Simulation summary

With DFT-r2SCAN, we obtain for Ca2CoAl4Ge2 [#139] an electrons per atom (filled shells, Ge 4p) of 3.6 and a band centre from the Fermi level (filled shells, Ge 4p) of -2.51 eV. Calculations on Ti5Al11 [#99] with DFT-r2SCAN yield an electrons per atom (filled shells, Ti 3d) of 3.1, a band centre from the Fermi level (filled shells, Ti 3d) of -1.68 eV, an electrons per atom (filled shells, Al 3p) of 2.2 and a band centre from the Fermi level (filled shells, Al 3p) of -3.77 eV.